Calculated properties

Calculations on the Ge–Ge complex (Ge_La–Ge_La) in hexagonal La₂O₃ (charge +1, spin 1/2, about C1 symmetry, nucleus: Ge with 3 O at 1.80 to 1.87 Å, part of the defect and with the most spin) with DFT-HSE06 (remark: this charge is never the stable one; the isotropic part lacks core polarization) yield a principal ⁷³Ge hyperfine value (smallest in size) of -596 MHz, a principal ⁷³Ge hyperfine value (middle in size) of -597 MHz and a principal ⁷³Ge hyperfine value (largest in size) of -654 MHz.
Calculations on H_i near the a-HfO₂/a-Al₂O₃ interface (within amorphous Al₂O₃, 1.0 Å off interface 1, attached to 1 O in charge state q = +1, to 1 Al and 1 Hf in charge state q = -1) with DFT-HSE06 (remark: one site in one model; the H stays a proton, with its electrons on the stack's own atoms; this method missed its lab check) yield an isotropic Hf-177 hyperfine coupling of the atom with the most spin (charge state 0) of 122.9 MHz.
Calculations on Ge on Y's site next to N on O's site in cubic Y2O3 [Ia-3] (in its lowest form at each charge) with DFT-HSE06 (remark: the supercell may bias an open shell's anisotropy; not checked against measurements) yield a lowest principal value of the elastic dipole (positive if it expands the crystal) (charge +1, Fermi level at the valence band top) of -10.3 eV, a middle principal value of the elastic dipole (positive if it expands the crystal) (charge +1, Fermi level at the valence band top) of -7.4 eV and a highest principal value of the elastic dipole (positive if it expands the crystal) (charge +1, Fermi level at the valence band top) of -4.8 eV.
With DFT-r2SCAN, we obtain for interstitial P diffusion in Mo₃Al [Pm3̄n] (highest-energy transition state of 3D migration, P with 6 Mo and 1 Al neighbors, host Mo off-site) a Bader charge of P of -1.30 e and a Bader volume of P of 15.2 Å³.
With RPBE on rescaled r2SCAN geometries, we obtain for an extra He atom in amorphous W2N (mean over cells, without zero-point energy) (remark: not checked against measurements; leaves out a cell with no converged saddle; for H in metallic glasses such barriers are mostly above the measured ones; a learned potential made the glass) an activation energy of permeation (per atom, from He gas) of 4.25 eV and an activation energy of diffusion of 3.04 eV.
Calculations on N-doped Pca2₁ Hf₀.₅Zr₀.₅O₂ with N substituting on 3.12% of the anion sublattice and compensating O vacancies on 1.56% of O sites (single-domain (111) epitaxial film at +2% in-plane biaxial strain, single Hf₁₆Zr₁₆O₆₁N₂ SQS, 1 ∥ long axis, 3 ∥ polarization defined relative to the fluorite phase) with DFT-r2SCAN (remark: not checked against measurements) yield a piezoelectric constant e33 of -1.22 C/m², a piezoelectric constant e31 of -2.77 C/m², a piezoelectric constant e32 of -1.84 C/m², a piezoelectric constant e15 of -0.49 C/m² and a piezoelectric constant e24 of 0.61 C/m².
With binary-encounter-Bethe (BEB) theory on G0W0 levels//ωB97X-D3(BJ), we obtain for gaseous BCpCl2 (name: dichloro(cyclopentadienyl)borane) (remark: not checked against measurements) a total electron-impact ionization cross section at 10 eV of 0.214 Å², a total electron-impact ionization cross section at 12 eV of 0.769 Å², a total electron-impact ionization cross section at 15 eV of 3.03 Å², a total electron-impact ionization cross section at 20 eV of 7.61 Å², a total electron-impact ionization cross section at 30 eV of 14.2 Å² and a total electron-impact ionization cross section at 50 eV of 19.4 Å².
With optB88-vdW//rev-vdW-DF2, we obtain for the reaction AlH2(EtCp)* → AlH2* + (EtCp)* on Al/Ru-terminated RuAl(110) (remark: the same calculation in rev-vdW-DF2 missed its lab check; close to its periodic image, so may depend on the cell's size; the barrier may be too low, as DFT didn't follow the whole path) an energy of the transition state relative to the gas-phase reactant of -2.88 eV.
Calculations on Mg on Ga's site with added H near the interface of amorphous HfO2 on amorphous InGaZnO4 (3.1 Å into the amorphous InGaZnO4 from interface 1) with DFT-HSE06 (remark: one site in one model; a metastable level; the glass itself may hold the carrier; this method missed its lab check) yield a transition level above valence band of amorphous InGaZnO4 (+1/0) of 0.17 eV.
With PBEsol ΔSCF on r2SCAN+rVV10 geometries, we obtain for an I atom (bonded to Ti) of intact adsorbed TiI4 on pristine α-Al₂O₃(0001) (θ = 0.73 nm⁻²) (remark: its lab check passed, but had no case like this; partly dissociated, with a bond stretched by over 18%; at best metastable, as a reacted form is lower; less sure, as electrons probably drifted into a level that the hole pulls down) a core-level I 3d5/2 binding energy (from the vacuum level of the adsorbate-free surface, calibrated to one measured line) of 624.12 eV.
With HSE06 on r2SCAN geometries, we obtain for an H atom (of a hydroxyl; nearest O at 0.978 and 1.96 Å; its O has Ga at 2.03 Å (which has 5 O), Ga at 2.05 Å (6 O), Ga at 2.28 Å (6 O)) at interstitial H (charge +1; as a hydroxyl; nearest metals Ga at 2.4 Å, Ga at 2.5 Å, In at 2.7 Å, Ga at 2.9 Å and Ga at 3.0 Å) in amorphous indium gallium zinc oxide with an atomic ratio of In:Ga:Zn = 2:3:1 (remark: such values missed their lab check, which had only other elements; a learned potential made the glass) a quadrupole coupling C_Q of ²H of 0.255 MHz and a field-gradient asymmetry η of 0.09.
With DFT-PBEsol, we obtain for tetragonal (P42/nmc) Hf0.5Zr0.5O2 with Ce on 12.5% of the cation sites (clamped to the polar phase's (111) plane at 0% biaxial strain, in its own lowest orientation, one quasi-random Hf14Zr14Ce4O64 cell) (remark: the same calculation in r2SCAN+rVV10 missed its lab check; the tetragonal cell is distorted, and is tetragonal only on average) an energy relative to the polar Pca21 film of 25.7 meV per formula unit.
Calculations on an O atom (bonded to 4 Zn; 3.32 Å from the defect) at interstitial H (charge -1; as H on metal; nearest metals Zn at 1.6 Å, Zn at 1.7 Å, Zn at 2.7 Å, Zn at 2.9 Å and Zn at 3.0 Å) in amorphous gallium zinc oxide with an atomic Ga:Zn ratio of 1:5 with DFT-r2SCAN (remark: not checked against measurements; a learned potential made the glass; usually not the lowest form at this charge; includes a lasting rearrangement of the glass; without the cell's charged background, about 0.2 eV higher per unit of positive charge; with the core hole its sign may differ) yield an initial-state O 1s binding-energy shift (relative to its element's mean in the defect-free film) of -0.67 eV and an initial-state O 1s binding-energy shift (relative to the same atom without the defect) of -0.25 eV.
With ωB97X-D3(BJ), we obtain for the gas-phase ligand exchange SiH2I2 + Al(N(CH3)2)3 → SiH2IN(CH3)2 + Al(N(CH3)2)2I a Si-I distance (reacting bond in the first reactant) of 2.41 Å, a Si-I Mayer bond order (reacting bond in the first reactant) of 1.18, a Hirshfeld charge on the Si in the first reactant of 0.24 e, a Al-N distance (reacting bond in the second reactant) of 1.78 Å, a Al-N Mayer bond order (reacting bond in the second reactant) of 1.11 and a Hirshfeld charge on the Al in the second reactant of 0.58 e.
With DFT-r2SCAN, we obtain for an O atom (bonded to 2 In and 2 Zn; 3.09 Å from the defect) at interstitial H (charge -1; as a hydroxyl; nearest metals Zn at 2.5 Å, Zn at 2.5 Å, Ga at 2.6 Å, Ga at 2.6 Å and Ga at 2.9 Å) in amorphous indium gallium zinc oxide with an atomic ratio of In:Ga:Zn = 1:2:1 (remark: such values missed their lab check; a learned potential made the glass; metals trap two of the electrons, and in HSE06 such forms are almost never as stable as charge +1; includes a lasting rearrangement of the glass) a quadrupole coupling C_Q of ¹⁷O of 3.55 MHz and a field-gradient asymmetry η of 0.56.
With DD-PBE0 on HSE06 geometries, we obtain for the N–Al complex (N_O–Al_Ge) in α-quartz GeO₂ (charge 0, spin 1, about C1 symmetry, nucleus: N with 1 Ge at 1.88 Å and 1 Al at 1.97 Å, part of the defect and with the most spin) an isotropic ¹⁴N hyperfine coupling a of 26.7 MHz, an axial ¹⁴N hyperfine coupling b (A∥ = a + 2b) of -22.4 MHz, a quadrupole coupling eQVzz/h of ¹⁴N of -4.37 MHz and a net spin on the atom (in its Voronoi cell) of 1.862 electrons.
With harmonic transition-state theory on rev-vdW-DF2, we obtain for the reaction Ir(EtCp)* + O* → Ir(cyclo[C(CH2CH2)CHCHCHCH])* + OH* on Ir(100) (remark: this method missed its lab check on barriers) a log10 of the forward rate constant in s⁻¹ (200 °C, per site at unit coverages) of 1.5, a log10 of the forward rate constant in s⁻¹ (300 °C, per site at unit coverages) of 3.3 and a log10 of the forward rate constant in s⁻¹ (400 °C, per site at unit coverages) of 4.5.
Calculations on a substitutional Mg dopant in diamond cubic Si [Fd3̄m] (charge state -2) with HSE06 (partly with r2SCAN force constants) + T-matrix (remark: not checked against measurements) yield a lowest resonant phonon-scattering frequency (sharp or broad, from the scattering phase shifts) of 3.1 THz.
Calculations on gaseous OsO2 (name: osmium dioxide) with G0W0@ωB97X-D3(BJ)//ωB97X-D3(BJ) (remark: not checked against measurements) yield a binding energy of occupied level 1 (counted from the highest, with levels of like energy grouped) of 10.0 eV, a binding energy of occupied level 2 (counted from the highest, with levels of like energy grouped) of 10.4 eV, a binding energy of occupied level 3 (counted from the highest, with levels of like energy grouped) of 10.7 eV, a binding energy of occupied level 4 (counted from the highest, with levels of like energy grouped) of 10.9 eV, a binding energy of occupied level 5 (counted from the highest, with levels of like energy grouped) of 12.3 eV and a binding energy of occupied level 6 (counted from the highest, with levels of like energy grouped) of 12.7 eV.
With harmonic transition-state theory on rev-vdW-DF2, we obtain for the reaction Ru(cymene)(tmm)* + O* → Ru(cyclo[C(C(CH3)2)CHCHC(CH3)CHCH])(tmm)* + OH* on Ru(0001) precovered with 7.5 O per nm² (1.59 nm² cell, cymene: p-cymene, tmm: trimethylenemethane) (remark: this method missed its lab check on clean surfaces' barriers; may be too fast, as any rise to the separated fragments isn't counted) a log10 of the forward rate constant in s⁻¹ (200 °C, per site at unit coverages) of 1.0, a log10 of the forward rate constant in s⁻¹ (300 °C, per site at unit coverages) of 3.2 and a log10 of the forward rate constant in s⁻¹ (400 °C, per site at unit coverages) of 4.8.
Calculations on a periodically ordered alloy containing 1 Bi_As per 8 As lattice sites in GaAs [F4̄3m] (Ga₈As₇Bi (F4̄3m), uncharged cell, stretched in the [111] direction with all other strains free to relax) with DFT-r2SCAN yield a strain energy (at 15% tensile strain) of 160.9 meV/atom, a strain energy (at 16.2% tensile strain) of 181.4 meV/atom and a strain energy (at 17.5% tensile strain) of 200.9 meV/atom.
With DFT-r2SCAN, we obtain for an O atom (bonded to 4 Zn; 2.97 Å from the defect) (the higher in coupling of 2 such) at an O vacancy holding one H (charge +1; as H on metal; the missing O was bonded to 4 Zn; nearest metals Zn at 1.9 Å, Zn at 2.0 Å, Zn at 2.0 Å, Zn at 2.6 Å and In at 3.0 Å) in amorphous indium zinc oxide with an atomic In:Zn ratio of 1:5 (remark: such values missed their lab check; a learned potential made the glass) a quadrupole coupling C_Q of ¹⁷O of 1.27 MHz and a field-gradient asymmetry η of 0.64.
Calculations on a free-standing wire, 0.64 nm across and running along [001], of Ta₂Si [I4/mcm] (Ta₆Si₄ per period, 10 atoms in total) with DFT-r2SCAN (remark: magnetic here, unlike the bulk, perhaps spuriously; functionals differ widely on its moments) yield a largest atomic magnetic moment of 0.18 μB, a lowest atomic magnetic moment (negative if opposed to the largest) of -0.18 μB and a net sum of the atomic magnetic moments (per 10-atom cell) of 0.00 μB.
Calculations on the S–Al complex (S_O–Al_Hf) in baddeleyite-type HfO₂ (charge 0, spin 1/2, on the O site with 3 Hf at a mean 2.08 Å, about C1 symmetry, nucleus: O with 1 Al at 2.09 Å, 2 Hf at 2.10 to 2.11 Å and 1 S at 2.28 Å, 2.28 Å from the atom with the most spin) with DFT-HSE06 (remark: this charge is never the stable one) yield an isotropic ¹⁷O hyperfine coupling a of -75.9 MHz, an axial ¹⁷O hyperfine coupling b (A∥ = a + 2b) of -56.8 MHz, a quadrupole coupling eQVzz/h of ¹⁷O of -4.50 MHz, a field-gradient asymmetry η of 0.33, a net spin on the atom (in its Voronoi cell) of 0.341 electrons and a net s spin on the atom (in its PAW sphere) of 0.011 electrons.
Calculations on inward diffusion of O at the Si-terminated IrSi(011) surface (axes b < a < c, the most weakly bound atom of an adsorbed layer of 10.2 O atoms/nm² (8 per cell), with the others left on the surface, from its most stable site on the surface to that up to 2.15 Å deep) with rev-vdW-DF2 (remark: not checked against measurements; the layer reconstructs the surface, and other reconstructions may be lower; a whole plane shifted sideways, so it may depend on the slab's size; the highest saddle may be that of a move along the surface; the saddle leads to a state with a displaced host atom) yield an overall barrier (without zero-point energy) of 2.76 eV, a zero-point correction to the barrier of -0.03 eV and a rate prefactor (300 °C) of 7e+12 s⁻¹.
With RPBE ΔSCF on r2SCAN+rVV10 geometries, we obtain for a Cl atom (bonded to Mo, and to Al of the surface; one of 4 alike) of intact adsorbed MoCl5 on clean Al(111) (θ = 0.91 nm⁻²) (remark: not checked against measurements; may be in another magnetic state) a core-level Cl 2p3/2 binding-energy shift (relative to Cl bonded to H in gaseous HCl, after adding the adsorbate-free surface's work function) of -5.37 eV.
Calculations on the band of the antisymmetric N-H stretch of weakly hydrogen-bonded NH2 bonded to Si (2 modes per cell) at the reacting site after the step N-H* + HfBr4 → N-HfBr3* + HBr on β-Si₃N₄(0001) (NH₂: 6.0 nm⁻², NH: 6.0 nm⁻²) (lateral cell size 1.5 nm²) with rev-vdW-DF2 (remark: such values missed their lab check in r2SCAN+rVV10; the product may have lower forms) yield a harmonic wavenumber (intensity-weighted mean) of 3466 cm-1.
With harmonic transition-state theory on optB88-vdW//rev-vdW-DF2, we obtain for the reaction NiCp(NO)* → Ni(NO)* + (Cp)* on Al/Ni-terminated NiAl(110) precovered with 22.4 Ni per nm² (simulation cell of 0.94 nm² in the surface plane) (remark: the same calculation in rev-vdW-DF2 missed its lab check on clean surfaces' barriers; the surface itself rearranges; the layer rearranges into a higher form than its reference, and a lower one may exist; only an estimate, as no saddle converged; may be too fast, as any rise to the separated fragments isn't counted) a log10 of the reaction probability per collision from the gas (300 °C) of 0.0.
Calculations on rock-salt Al₀.₇₅Sc₀.₂₅N co-doped with 8.33 at.% Mg and 8.33 at.% Si (cation basis) (relaxed lattice parameters and positions (zero stress), one Al₂₈Sc₁₂Si₄Mg₄N₄₈ SQS, no configurational averaging) with DFT (LDA) (remark: not checked against measurements) yield a lattice constant a of 4.143 Å.
With PBE0-D3(BJ)/SMD//B3LYP-D4, we obtain for aqueous F⁻-induced Si–Si bond cleavage in Si(OH)₃–Si(OH)₃, a cluster model for silicon (1 M etchant, 3 more waters treated explicitly, associative channel) (remark: this method missed its lab check) a Gibbs energy barrier at 25 °C (largest rise from the reactants or any minimum reached first) of 77.6 kJ/mol and a log10 of the Eyring rate per bond in s⁻¹ (25 °C, 1 mol/L of etchant) of -0.8.
Calculations on a Zn atom (bonded to 4 O at 1.90 to 2.01 Å) in amorphous indium zinc oxide with an atomic In:Zn ratio of 1:2 (no defects, quench #3) with LAK on r2SCAN geometries (remark: such values missed their lab check; a learned potential made the glass) yield a quadrupole coupling C_Q of ⁶⁷Zn of -17.1 MHz.
With r2SCAN+rVV10//rev-vdW-DF2, we obtain for SiCl₄* → SiCl₃* + Cl* over Ni-terminated δ-Ni₂Si(100) (axes b < a < c) in the presence of 13.4 Si per nm² (simulation cell of 1.05 nm² in the surface plane) (remark: the same calculation in rev-vdW-DF2 missed its lab check on clean surfaces' barriers; the saddle is mainly another motion than the bond's breaking) an activation barrier from the adsorbed reactant of 0.56 eV and an energy of the transition state relative to the gas-phase reactant of 0.12 eV.